Within r2SCAN-D4//ωB97X-D3(BJ), the gas-phase dissociation OsF → Os + F (remark: not checked against measurements; includes a large, rough spin-orbit shift) is found to have a bond dissociation energy at 0 K of 4.81 eV.

Within binary-encounter-Bethe (BEB) theory on Hartree-Fock orbitals with an ωB97M-V threshold, gaseous AuS (name: gold monosulfide) (remark: not checked against measurements; Hartree-Fock's electronic state may differ from DFT's) is found to have an electron-impact TICS at 10 eV of 0.178 Å², an electron-impact TICS at 12 eV of 0.900 Å², an electron-impact TICS at 15 eV of 2.17 Å², an electron-impact TICS at 20 eV of 4.42 Å², an electron-impact TICS at 30 eV of 7.20 Å² and an electron-impact TICS at 50 eV of 9.23 Å².

Within r2SCAN + transition-state theory, interstitial H in amorphous In-Ga-Zn oxide (In:Ga:Zn = 2:3:1) (174-atom sample no. 3) (remark: a learned potential made the glass; the activation energy is too high, to judge by measurements) is found to have a log10 defect diffusivity (cm²/s), 100 °C, E$_F$ at conduction band minimum, trapping at q = -1 of -16.2, a log10 defect diffusivity (cm²/s), 200 °C, E$_F$ at conduction band minimum, trapping at q = -1 of -13.3, a log10 defect diffusivity (cm²/s), 300 °C, E$_F$ at conduction band minimum, trapping at q = -1 of -11.3 and a log10 defect diffusivity (cm²/s), 400 °C, E$_F$ at conduction band minimum, trapping at q = -1 of -10.0.

SiIN(CH$_3$)$_2$* → N(CH$_3$)$_2$* + SiI* on the Si-terminated C49-TiSi$_2$(021) surface (a < c < b) was studied in harmonic transition-state theory on optB88-vdW//rev-vdW-DF2 (remark: the same calculation in rev-vdW-DF2 missed its lab check on barriers), where its 200 °C forward rate constant, log10(k/s⁻¹) equals 10.2, its 300 °C forward rate constant, log10(k/s⁻¹) equals 10.7, its 400 °C forward rate constant, log10(k/s⁻¹) equals 11.1 and its log10 of the reverse rate constant in s⁻¹ at 300 °C, per site at unit coverages equals 7.4.

Within ωB97M-V//ωB97X-D3(BJ), the gas-phase ion-pair formation e⁻ + AsH2Ph → AsHPh⁺ + H⁻ + e⁻ (remark: not checked against measurements) is found to have a 0 K thermochemical threshold energy of 9.78 eV.

Within HSE, a regular O atom near the interface of amorphous Al2O3 on amorphous InGaZnO4 (0.7 Å into the amorphous InGaZnO4 from interface 2, total charge +1, reaction: O-H → H on another O, sought towards the channel's middle) (remark: one path at one site in one model; not checked against measurements) is found to have an activation energy of the forward reaction of 0.27 eV.

H2 adsorbed on a full inhibitor layer of bis(dimethylamino)dimethylsilane (bound by SiMe2(NMe2)2 + H* → SiC4H12N* + C2H7N; 3.1 per nm²) on amorphous Ta2O5 with 4.7 OH per nm² (1.27 nm² cell) was studied in transition-state theory on r2SCAN+rVV10 (remark: this method missed its lab check on layers' densities and losses; one patch of a glass that a learned potential made; the slab has a lower form), where its log10 of the pre-exponential factor for molecular desorption in s⁻¹ at 250 °C equals 11.3, its common logarithm of k$_{des}$ in s⁻¹ for the molecularly adsorbed species leaving intact at 150 °C equals 12.0, its common logarithm of k$_{des}$ in s⁻¹ for the molecularly adsorbed species leaving intact at 250 °C equals 11.9, its common logarithm of k$_{des}$ in s⁻¹ for the molecularly adsorbed species leaving intact at 350 °C equals 11.8 and its common logarithm of k$_{des}$ in s⁻¹ for the molecularly adsorbed species leaving intact at 450 °C equals 11.7.

A C atom (in C2H3O; bonded to O and C, and to N of the surface) of reacted acetic acid (split into C2H3O (on N and Si) and OH (on Si)) on bare (0001)-oriented β-Si$_3$N$_4$ surface (coverage 0.67 per nm²) was studied in r2SCAN ΔSCF on r2SCAN+rVV10 geometries (remark: not checked against measurements; the surface is metastable, as it has a lower form; other products may be lower), where its initial-state contribution to the C 1s core-level shift relative to C bonded to 2 O and C in gas-phase AcOH equals 1.84 eV.

A Zn atom (with a share of the trapped electrons; neighbours O at 1.96, 2.01 and 2.06 Å; nearest metal Zn at 2.48 Å; 3.6 Å from the defect) at interstitial H (charge -1; as a hydroxyl; nearest metals Zn at 2.4 Å, Zn at 2.5 Å, In at 2.6 Å, Zn at 2.7 Å and In at 2.9 Å) in amorphous In-Zn mixed oxide with a molar In-to-Zn ratio of 1:5 was studied in HSE06 on r2SCAN geometries (remark: such values missed their lab check; a learned potential made the glass; it may ionize in a larger cell; metals trap two of the electrons, and in HSE06 such forms are almost never as stable as charge +1), where its QCC C_Q for Zn-67 equals -11.6 MHz and its EFG asymmetry parameter η equals 0.13.

Within scalar-relativistic ωB97M-V, the Y + Ag system (two neutral atoms in free space) (lowest electronic state found, spin-unrestricted) (remark: unlike r2SCAN's) is found to have an excess of α over β electrons at an interatomic distance of 0.5 Å of 2.

A free-standing 0.47 nm diameter [110] nanowire of TiAl in P4/mmm (indices of the four-atom cell, 3 atoms per repeat, as Al2Ti) was studied in PBEsol on rescaled r2SCAN geometries (remark: not checked against measurements; the relaxation wasn't fully converged), where its excess energy with respect to bulk at 0 K with metallic aluminum as the reference for surplus atoms equals 1.706 eV per atom and its E$_{excess}$/A$_{nominal}$ at 0 K (surplus atoms vs. metallic Al) equals 2.01 J m-2.

Within ωB97M-V//ωB97X-D3(BJ), the gas-phase dissociation IrMeCl → IrCl + CH3 (remark: not checked against measurements; a ground state's spin is unsure) is found to have a bond dissociation energy at 0 K of 2.60 eV.

Within RPBE, Al at the Σ5 [001] symmetric tilt grain boundary with (310) boundary plane in fcc Ir (1.07 solute atoms per nm²) (remark: the same calculation in r2SCAN missed its lab check) is found to have a minimum segregation energy over all sites, relative to the most stable bulk Ir site (negative if bound) of -0.19 eV.

Within RPBE//rev-vdW-DF2, Ru(acac)3(ad) → Ru(CH$_3$C(O)CHC(CH$_2$)O)(acac)2(ad) + H(ad) at the ruthenium (10$\bar{1}$1) surface (acac: acetylacetonate) (remark: this method puts whole depositions too far uphill; close to its periodic image, so may depend on the cell's size) is found to have a reaction energy for separately adsorbed reactants and products of -0.65 eV.

Within detailed balance with unit sticking on RPBE//rev-vdW-DF2, cyclo[CH$_2$CH$_2$CH$_2$CH$_2$CH$_2$CH$_2$CHCH]* on Rh(211) (remark: the same calculation in rev-vdW-DF2 missed its lab check on binding energies) is found to have a desorption rate constant at 200 °C, log10(k/s⁻¹) of 9.8, a desorption rate constant at 300 °C, log10(k/s⁻¹) of 11.1 and a desorption rate constant at 400 °C, log10(k/s⁻¹) of 12.1.

Within transition-state theory with Eckart tunneling on PW6B95-D3(BJ)//ωB97X-D3(BJ), the gas-phase protolysis Ru(EtCp)(dmpd) + N2H4 → Ru(NH2NH)(EtCp) + Hdmpd (Hdmpd: 2,4-dimethyl-1,3-pentadiene, dmpd: 2,4-dimethylpentadienyl) (remark: the same calculation in ωB97M-V missed its lab check on rates) is found to have a log10 k at 100 °C (high-pressure limit, k in cm³ molecule⁻¹ s⁻¹) of -27.6, a log10 k at 200 °C (high-pressure limit, k in cm³ molecule⁻¹ s⁻¹) of -24.9, a log10 k at 300 °C (high-pressure limit, k in cm³ molecule⁻¹ s⁻¹) of -23.1 and a log10 k at 400 °C (high-pressure limit, k in cm³ molecule⁻¹ s⁻¹) of -21.9.

Within r2SCAN+rVV10//rev-vdW-DF2, the reaction tmm* → CH2C(CH)CH2* + H* on Mo(111) (tmm: trimethylenemethane) (remark: the same calculation in rev-vdW-DF2 missed its lab check) is found to have an E$_{TS}$ − E$_{IS}$, with the adsorbed reactant as initial state of 0.93 eV.

Within optB88-vdW//rev-vdW-DF2, scission of chemisorbed Mo(CO) into adsorbed Mo and adsorbed CO on tetragonal MoSi$_2$(112) terminated by Si (remark: this method puts whole depositions too far uphill) is found to have a reaction energy for separately adsorbed reactants and products of 1.21 eV.

Within r2SCAN-D4/SMD//B3LYP-D4 with 12 explicit outer waters, the aqueous half-reaction [Co(C2H7NO)(H2O)4]³⁺ + e⁻ ⇌ [Co(C2H7NO)(H2O)4]²⁺ (ligand, in any protonation state: ethanolamine) (remark: the method's mean absolute error on like measurements is 0.30 V) is found to have a standard electrode potential vs SHE of 0.68 V.

the transition state of the gas-phase reaction HN(CH3)2 + SiCl(OSiH3)3 → HCl + Si(OSiH3)3(N(CH3)2) (singlet path, step 2 of 2; second reactant: a molecular model of a chloride; surface modeled: silica) was studied in ωB97X-D3(BJ), where its H–N distance (bond broken in the reaction) equals 1.43 Å, its Mayer bond order for the hydrogen–nitrogen bond that undergoes cleavage in the reaction equals 0.24, its Si–Cl distance (bond broken in the reaction) equals 3.66 Å, its Mayer bond order for the silicon–chlorine bond that undergoes cleavage in the reaction equals 0.07, its hydrogen–chlorine distance for the bond that the reaction forms equals 1.44 Å and its H-Cl MBO (bond formed on reaction) equals 0.73.

the gas-phase abstraction Mo(PhEt)2 + H → Mo(cyclo[C(CH2CH2)CHCHCHCHCH])(PhEt) + H2 (PhEt: ethylbenzene) was studied in transition-state theory with Eckart tunneling on PW6B95-D3(BJ)//ωB97X-D3(BJ) (remark: not checked against measurements), where its log10 k at 100 °C (high-pressure limit, k in cm³ molecule⁻¹ s⁻¹) equals -15.2, its log10 k at 200 °C (high-pressure limit, k in cm³ molecule⁻¹ s⁻¹) equals -14.3, its log10 k at 300 °C (high-pressure limit, k in cm³ molecule⁻¹ s⁻¹) equals -13.6 and its log10 k at 400 °C (high-pressure limit, k in cm³ molecule⁻¹ s⁻¹) equals -13.1.

Within PBE0-D3(BJ)/SMD//B3LYP-D4, the aqueous cleavage of the Si-O bond of Si(CH3)2-O in the ring Si(CH3)2O(SiH2O)2 (a cluster model of a low-k organosilicate) by water (3 further explicit waters, in pure water, direct path with no adduct) (remark: this method missed its lab check; the change with temperature is unreliable) is found to have a base-10 logarithm of the per-bond Eyring rate (s⁻¹) in neat water at 80 °C of -7.8 and a base-10 logarithm of the per-bond Eyring rate (s⁻¹) in neat water at 160 °C of -5.5.

Within HSE, an O vacancy with added N near the interface of amorphous HfO2 on amorphous InGaZn4O7 (0.2 Å into the amorphous HfO2 from interface 1) (remark: one site in one model; shallow levels aren't counted; includes a wider rearrangement of the stack) is found to have a stable charge state at the VBM of amorphous InGaZn$_4$O$_7$ of 3 e and a thermodynamically stable charge state for E$_F$ at the a-InGaZn$_4$O$_7$ CBM of -1 e.

Cr on the Al site in corundum (Al$_2$O$_3$) (net spin 4 μB at charge -1 and 5 μB at charge -2) was studied in r²SCAN, where its mass-weighted displacement ΔQ between charge states -1 and -2 equals 3.52 amu^½ Å and its largest atomic displacement between the -1 and -2 charge states equals 0.43 Å.

A defect pair of interstitial H and Mg on the Si site in 4H-SiC in P6$_3$mc (4H polytype, charge +1, spin 1, on the quasi-cubic site of Si, about Cs symmetry) was studied in r2SCAN on HSE06 geometries, where its summed spin population Σρ(C) equals 1.86 electrons, its summed spin population Σρ(H) equals 0.00 electrons, its summed spin population Σρ(Mg) equals 0.08 electrons and its summed spin population Σρ(Si) equals 0.05 electrons.

Within r2SCAN+rVV10, the reaction N-AlEt2* + NH3 → N-AlEt(NH2)* + C2H6 (co-reactant's ligand exchange; following N-H* + AlEt3 → N-AlEt2* + C2H6; the grafted Al is bonded to one N and one NH2 of the surface) on AlN(10$\bar{1}$0) with Al-NH$_2$ and N-H surface groups, one on each top Al and N atom (0.93 nm² cell) is found to have a zero-point vibrational energy (ZPVE) correction to the barrier height, measured from the adsorbed state of -0.11 eV, a zero-point energy correction to the transition-state energy relative to the separated reactants of -0.04 eV, a zero-point correction to E$_{ads}$ before reaction of 0.08 eV and a ΔZPE of reaction (separated reactants → separated products) of 0.02 eV.

Ru_4 cluster on clean Si-Co-Si-trilayer-terminated CoSi$_2$(111) (lowest form found, unreacted with the surface) was studied in r2SCAN+rVV10 (remark: this method missed its lab check; the flat form isn't level), where its binding energy per atom relative to isolated adatoms (positive = bound) equals -0.40 eV, its E$_f$/atom, referenced to the bulk metal equals 0.13 eV and its energy released per atom on forming the adsorbed cluster from free gas-phase atoms (positive if exothermic) equals 6.54 eV.

Within transition-state theory on rev-vdW-DF2//r2SCAN+rVV10, dicarbonyl(cyclopentadienyl)cobalt adsorbed on amorphous SiO2 with 4.1 OH per nm² (1.45 nm² cell, gas at 10 Pa) (remark: not checked against measurements; one patch of a glass that a learned potential made; the slab has a lower form) is found to have a log10 of the equilibrium fractional coverage of the molecular (non-dissociated) precursor state at 250 °C, ignoring its reactions of -6.5.

gaseous Cr(PF3)3 was studied in PBE0-D3(BJ) (remark: a ground state's spin is unsure), where its shortest Cr-P bond length (center to ligand) equals 2.267 Å, its longest Cr–P distance from central atom to ligand equals 2.303 Å, its IAO atomic charge at the Cr center equals 0.22 e and its net Bader charge on the Cr center equals 0.64 e.

an isolated pair of neutral Be and Cu atoms (lowest electronic state found, head-on collision, by centre-of-mass energy) was studied in scalar-relativistic CCSD(T) (remark: not checked against measurements), where its closest-approach distance at 1000 eV equals 0.2945 Å and its closest-approach distance at 3000 eV equals 0.1791 Å.

Within r²SCAN, hydrogen interstitial (H_i) in a-In-Ga-Zn-O with In:Ga:Zn = 3:1:2 (mean over O sites bonded to 1 In + 2 Ga) (remark: a learned potential made the glass; not checked against measurements) is found to have an energy referenced to the average over O sites, charge +1 of 0.30 eV.

the gas-phase dissociative ionization e⁻ + MoCl(CO)3 → Mo(CO)3 + Cl⁺ + 2 e⁻ was studied in CCSD(T)//ωB97X-D3(BJ) (remark: not checked against measurements), where its 0 K thermochemical threshold energy equals 16.49 eV.